DFT results

silver aluminum boride (Ag₃AlB₈) in P6/mmm by PET-MAD-S 1.6 (machine-learned potential) → volume 10.0 Å³ per atom